r2SCAN run on (100)-oriented tetragonal Rb4IrO4 surface (I4/m, #87), 8.2 Å film (remark: not the ground state) finished: CBM depth below vacuum = 1.0 eV
BEEF-vdW run on orthorhombic Sr4Pd2LiCuAs4 (Imm2, #44) (remark: doubtful: it includes the strain energy of another functional's geometry) finished: E_form = -0.9 eV atom⁻¹
HSE06 run on Zr3S5Te, P at the S position (P_S) (site 1 of 2) in a sheet, 1 in 20 finished: vacuum work function = 6.2 eV
SCAN run on rhombohedral MgGa2SnO6 (R3, #146), neutral Mg vacancy (V_Mg), 40-atom cell finished: net spin magnetization integrated over the cell = 2 μ_B, largest local magnetic moment (spin contribution) = 0.336 μ_B